Computed values

## Hf2NbO8Zr (P-42m, No. 111)
r2SCAN meta-GGA results
E_form: -3.52 eV per atom

## Ge3In8 (C2/m, No. 12)
PET-OMAD-S (machine-learned potential) results
remark: doubtful: it relaxed to a cell whose proportions differ from the given one's by over 8%
E_form: 0.10 eV per atom